DFT results

Task: estimate the transition-state theory on r²SCAN+rVV10 result for the reaction RuO4 → RuO3* + O* at a full inhibitor layer of diethyl sulfide (bound by Et2S → C2H5S* + C2H5*; 2.2 per nm²) on pristine TiN(100) (1.78 nm² supercell, gas pressure 10 Pa) (remark: not checked against measurements; an unconfirmed saddle; its electronic state is in doubt; other bonds change too; with estimated vibrations).
Answer: log10 of the net rate per site in s⁻¹ at 150 °C, ignoring competing reactions 4.3, log10 of the net rate per site in s⁻¹ at 250 °C, ignoring competing reactions 4.2 and log10 of the net rate per site in s⁻¹ at 350 °C, ignoring competing reactions 4.2

Task: estimate the r²SCAN+rVV10 result for the reaction Ru(EtCp)(NC4H4) → Ru(EtCp)* + NC4H4* (Ru(EtCp)(NC4H4) = (ethylcyclopentadienyl)(pyrrolyl)ruthenium) on pristine cubic TaN(100), distorted (slab cell with a surface area of 1.54 nm²) (remark: a structure isn't fully relaxed; the ideal slab's distortion is peculiar to this cell).
Answer: d_TS(Ru–N) of the bond cleaved in the reaction 2.72 Å, smallest of the 4 scissile ruthenium–carbon bond distances at the transition state 3.50 Å, longest ruthenium–carbon distance in the transition state among the 4 such bonds broken in the reaction 4.74 Å, lower bound on the imaginary frequency of the transition state 77 cm⁻¹ and ΔZPE‡ relative to the separated reactants -0.01 eV

Q: What does r²SCAN+rVV10 give for the reaction MoCl5 → MoCl4* + Cl* at a full inhibitor layer of acetylacetone (enol) (bound by Hacac + OH* → C5H7O2* + H2O; 2.5 per nm²) on disordered RuO2 layer on Ru(0001), with 3.8 OH per nm² (a model of ruthenium's native oxide) (1.57 nm² cell) (remark: not checked against measurements; one patch of a glass that a learned potential made)?
A: The ΔE_TS (vs. separated reactants) is -1.03 eV, the activation energy E_a referenced to the adsorbed state is 0.64 eV, the shift of the transition-state energy by the inhibitor, inhibited less uninhibited surface, each at its best site is 1.22 eV and the reaction energy with the products still adsorbed, referenced to the separated reactants is -2.08 eV.

Task: estimate the transition-state theory on rev-vdW-DF2//r²SCAN+rVV10 result for the reaction Mo(CO)6 → Mo(CO)5* + CO on rutile SnO₂(110) terminated by 4.7 terminal and 4.7 bridging OH groups per nm² (1.29 nm² supercell, gas pressure 10 Pa) (remark: this method missed its lab check on sticking probabilities; sensitive to the slab's thickness).
Answer: k_B T² d ln k/dT for the reaction from the adsorbed state at 250 °C 1.22 eV, log10 of the rate constant from the adsorbed state in s⁻¹ at 250 °C 1.3, log10 of the reverse rate constant in s⁻¹ at 250 °C 9.9 and log10 of the reactive uptake coefficient at 250 °C -13.3

Q: What does transition-state theory on HSE06-D3(BJ)//r²SCAN+rVV10 give for the reaction O-H* + Ru(EtCp)2 → O-Ru(EtCp)* + EtCpH (Ru(EtCp)2 = bis(ethylcyclopentadienyl)ruthenium) at a full inhibitor layer of 1,2,4-triazole (bound by triazole + OH* → C2H2N3* + H2O; 3.4 per nm²), less one molecule per cell, on amorphous SiO₂ with 4.1 OH/nm² (1.45 nm² supercell, gas pressure 10 Pa) (remark: not checked against measurements; one patch of a glass that a learned potential made; the slab has a lower form; with estimated vibrations)?
A: The log10(k_des/s⁻¹) of the gaseous product at 250 °C is 10.9.

Q: What does rev-vdW-DF2//r²SCAN+rVV10 give for the reaction Hf(NMe2)4 → Hf(NMe2)3* + NMe2* (Hf(NMe2)4 = tetrakis(dimethylamido)hafnium) at a full inhibitor layer of aniline (bound by aniline → C6H6N* + ½ H2; 3.4 per nm²) on bare WC(0001), ending in W (0.88 nm² cell) (remark: not checked against measurements; crowded by its periodic images; from a constrained structure, not a true saddle; the layer has a lower form)?
A: The activation energy E_a referenced to the adsorbed state is 6.66 eV.

Task: estimate the rev-vdW-DF2//r²SCAN+rVV10 result for tricarbonyl(1,3-cyclohexadiene)ruthenium adsorbed on a full inhibitor layer of acetylacetone (enol) (bound by Hacac → C5H7O2* + ½ H2; 2.7 per nm²), less one molecule per cell, on clean Cu(111) (slab cell with a surface area of 1.48 nm²) (remark: not checked against measurements; the inhibitors move aside, over an unknown barrier).
Answer: E_ads of the molecule (negative = bound) -0.76 eV

Task: estimate the transition-state theory on rev-vdW-DF2//r²SCAN+rVV10 result for the reaction Si-H* + HfCp(NMe2)3 → Si-Hf(C5H5)(NMe2)2* + HNMe2 (HfCp(NMe2)3 = (cyclopentadienyl)tris(dimethylamido)hafnium) on H-passivated Si(110) with a single H bonded to every outermost Si atom (1.25 nm² supercell, gas pressure 10 Pa) (remark: this method missed its lab check on sticking probabilities; a higher saddle may lie on the way).
Answer: log10 of the net rate per site in s⁻¹ at 150 °C, ignoring competing reactions -4.4, log10 of the net rate per site in s⁻¹ at 250 °C, ignoring competing reactions -4.1, log10 of the net rate per site in s⁻¹ at 350 °C, ignoring competing reactions -3.9 and log10 of the net rate per site in s⁻¹ at 450 °C, ignoring competing reactions -3.7